Q: What does r2SCAN+rVV10 give for the reaction Si-H + NH3 → Si-NH2 + H2 of one molecule with one Si-H bond in hydrogenated a-SiCN containing 39 atom % H (Si<sub>36</sub>N<sub>22</sub>C<sub>28</sub>H<sub>54</sub> supercell) (at one 1.5 Å bond picked for a low transition state, with the attacked Si bonded to 2 H, 1 N and 1 C, and the leaving H to 1 Si, in the product) (remark: the glass is a bond-switching model)?
A: The QTAIM charge of the attacked Si center is 2.91 e and the net Bader charge on the reacting molecule's N is -1.58 e.

Q: What does r2SCAN+rVV10 give for the reaction Si-C + H2 → Si-H + H-C of one molecule with one Si-C bond in a-SiC:H with 42 at.% H (modeled as Si<sub>40</sub>C<sub>44</sub>H<sub>60</sub>) (at one 1.89 Å bond picked as typical, with the attacked Si bonded to 4 C, and the leaving C to 2 H and 2 Si at angles of 105°, 107° and 115° to the bond, before the molecule comes) (remark: the glass is a bond-switching model)?
A: The QTAIM charge of the attacked Si center is 2.75 e and the Bader charge of the leaving carbon is -1.40 e.

Task: estimate the r2SCAN+rVV10 result for the reaction Si-CH3 + HF → Si-F + CH4 of one molecule with one Si-CH3 bond in porous organosilicate glass (SiCOH) with two methyl groups to three Si (modelled as Si27C18O45H54) (at one 1.84 Å bond picked for a low transition state, with the attacked Si bonded to O at 1.62, O at 1.62, O at 1.63 and C at 1.84 Å, and the leaving C to H at 1.09, H at 1.10, H at 1.10 and Si at 1.84 Å at angles of 110°, 111° and 111° to the bond, at the transition state) (remark: the glass is a bond-switching model).
Answer: QTAIM charge of the attacked Si center 3.19 e, Bader charge of the leaving carbon -0.68 e, net Bader charge on the reacting molecule's F -0.80 e and Bader effective charge of the H atom that undergoes transfer 0.40 e

Q: What does r2SCAN+rVV10 give for the reaction Si-OH + H2 → Si-H + H2O of one molecule with one Si-OH bond in Si<sub>36</sub>O<sub>75</sub>H<sub>6</sub> model of amorphous SiO<sub>2</sub> with a 1:6 OH-to-Si ratio (at one 1.61 Å bond picked as typical, with the attacked Si bonded to 4 O, and the leaving O to 1 H and 1 Si at an angle of 127° to the bond, before the molecule comes) (remark: the glass is a bond-switching model)?
A: The QTAIM charge of the attacked Si center is 3.26 e and the Bader charge of the leaving oxygen is -1.48 e.

Q: What does r2SCAN+rVV10 give for the reaction Si-CH3 + NH3 → Si-NH2 + CH4 of one molecule with one Si-CH3 bond in OSG (SiCOH) with one methyl group per three Si atoms (modeled as Si<sub>30</sub>C<sub>10</sub>O<sub>55</sub>H<sub>30</sub>) (at one 1.84 Å bond picked for a low transition state, with the attacked Si bonded to 3 O and 1 C, and the leaving C to 3 H and 1 Si at angles of 107°, 113° and 114° to the bond, at the transition state) (remark: the glass is a bond-switching model)?
A: The QTAIM charge of the attacked Si center is 3.19 e, the Bader charge of the leaving carbon is -0.52 e, the net Bader charge on the reacting molecule's N is -1.52 e and the Bader effective charge of the H atom that undergoes transfer is 0.45 e.

Task: estimate the r2SCAN+rVV10 result for the reaction Si-O + H2O → Si-OH + H-O of one molecule with one Si-O bond in low-density SiO<sub>2</sub> glass (at one 1.63 Å bond picked for a low transition state, with the attacked Si bonded to 4 O, and the leaving O to 2 Si at an angle of 125° to the bond, before the molecule comes) (remark: the glass is a bond-switching model).
Answer: QTAIM charge of the attacked Si center 3.26 e and Bader charge of the leaving oxygen -1.63 e

Task: estimate the r2SCAN+rVV10 result for the reaction Si-H + NH3 → Si-NH2 + H2 of one molecule with one Si-H bond in hydrogenated a-SiCN containing 21 atom % H (Si<sub>46</sub>N<sub>32</sub>C<sub>26</sub>H<sub>28</sub> supercell) (at one 1.49 Å bond picked as typical, with the attacked Si bonded to 1 H, 1 N and 2 C, and the leaving H to 1 Si, with the molecule beside it, before it reacts) (remark: the glass is a bond-switching model; other bonds change too).
Answer: QTAIM charge of the attacked Si center 2.84 e, Bader charge of the leaving hydrogen -0.69 e, net Bader charge on the reacting molecule's N -1.26 e and Bader effective charge of the H atom that undergoes transfer 0.40 e

Task: estimate the r2SCAN+rVV10 result for the reaction Si-N + HCl → Si-Cl + H-N of one molecule with one Si-N bond in a-SiOCN (11 at.% H, Si<sub>40</sub>O<sub>40</sub>N<sub>18</sub>C<sub>10</sub>H<sub>14</sub> supercell) (at one 1.75 Å bond picked for a low product, with the attacked Si bonded to 2 O and 2 N, and the leaving N to 3 Si at angles of 125° and 126° to the bond, before the molecule comes) (remark: the glass is a bond-switching model).
Answer: QTAIM charge of the attacked Si center 3.18 e and Bader charge of the leaving nitrogen -2.29 e

Task: estimate the r2SCAN+rVV10 result for the reaction Si-H + CH3OH → Si-OCH3 + H2 of one molecule with one Si-H bond in hydrogenated amorphous silicon nitride (SiN:H) with 20% H (modelled as Si44N62H26) (at one 1.47 Å bond picked for a low transition state, with the attacked Si bonded to 1 H and 3 N, and the leaving H to 1 Si, with the molecule beside it, before it reacts) (remark: the glass is a bond-switching model).
Answer: QTAIM charge of the attacked Si center 2.96 e, Bader charge of the leaving hydrogen -0.66 e, net Bader charge on the reacting molecule's O -1.21 e and Bader effective charge of the H atom that undergoes transfer 0.62 e

Q: What does r2SCAN+rVV10 give for the reaction Si-O + HCl → Si-Cl + H-O of one molecule with one Si-O bond in Si<sub>32</sub>C<sub>16</sub>O<sub>48</sub>H<sub>32</sub> supercell representing OSG (SiCOH) with one CH<sub>2</sub> bridge per three oxygen bridges (at one 1.63 Å bond picked for a low transition state, with the attacked Si bonded to 2 O and 2 C, and the leaving O to 2 Si at an angle of 134° to the bond, at the transition state) (remark: the glass is a bond-switching model; the attacked bond doesn't fully break)?
A: The QTAIM charge of the attacked Si center is 2.93 e, the Bader charge of the leaving oxygen is -1.51 e, the net Bader charge on the reacting molecule's Cl is -0.76 e and the Bader effective charge of the H atom that undergoes transfer is 0.66 e.

Task: estimate the r2SCAN+rVV10 result for the reaction Si-C + H2 → Si-H + H-C of one molecule with one Si-C bond in a-SiBCN (8 at.% H, Si<sub>28</sub>B<sub>24</sub>N<sub>54</sub>C<sub>8</sub>H<sub>10</sub> supercell) (at one 1.96 Å bond picked as typical, with the attacked Si bonded to 3 N and 1 C, and the leaving C to 1 B and 3 Si at angles of 80°, 108° and 134° to the bond, at the transition state) (remark: the glass is a bond-switching model; other bonds change too).
Answer: QTAIM charge of the attacked Si center 3.01 e, Bader charge of the leaving carbon -2.50 e, AIM charge on the attacking hydrogen atom from the reactant molecule -0.37 e and Bader effective charge of the H atom that undergoes transfer 0.08 e

Q: What does r2SCAN+rVV10 give for the reaction Si-Si + NH3 → Si-NH2 + H-Si of one molecule with one Si-Si bond in a-Si:H (10% H, H<sub>12</sub>Si<sub>108</sub> cell) (at one 2.48 Å bond picked for a low transition state, with the attacked Si bonded to 1 H and 3 Si, and the leaving Si to 4 Si at angles of 101°, 118° and 126° to the bond, at the transition state) (remark: a learned potential made the glass; the highest of 2 saddles)?
A: The QTAIM charge of the attacked Si center is 1.14 e, the Bader charge of the leaving silicon is 0.05 e, the net Bader charge on the reacting molecule's N is -1.40 e and the Bader effective charge of the H atom that undergoes transfer is 0.46 e.